Calculated properties

According to HSE06 hybrid DFT, Cu substituting for Rh (CuRh) (site 1 of 2) in NbRh in Pmma, no. 51 (site fraction 1/12) has a substitution energy of 1.5 eV.

At the MACE-MPA-0 (machine-learned potential) level, Nb3TaVN5 in Cm shows a volume of 11 Å³/atom.

According to GGA-PBEsol, Ge substituting for Sn (site 3 of 3) in Ca2AgZn3Sn4 in C222 (1 in 12) has a density of states within about 0.4 eV of the Fermi level of 0.249 states/eV per atom.

At the HSE06 hybrid DFT level, Ca2Pd2In in C2/c shows a density of states within about 0.4 eV of the Fermi level of 0.336 states/eV per atom.

At the HISS+SOC level, the (010) surface of Be2HgZnSe4 in Cm (5.8 Å film) shows a calculated smallest direct gap of 3.078 eV.

According to HISS, a neutral Al-on-Si antisite in Ca4Al3Si in Pmm2 (32-atom cell) has a density of states within about 0.4 eV of the Fermi level of 0.443 states/eV per atom.

At the GGA-PBEsol level, a neutral Ni vacancy defect (VNi) in CoGa₆Ni₂ in P3̄m1, no. 164 (36 atoms per supercell) shows a density of states within about 0.4 eV of the Fermi level of 0.509 states/eV per atom.

At the r2SCAN meta-GGA level, a Ca₂O₃Sc(001) slab in Immm, no. 71 (d_slab = 4.9 Å) shows a mean distance to the nearest neighbour of 2.235 Å, a distance between the film's outermost nuclei of 3.499 Å and a shortest distance between two atoms of 2.115 Å.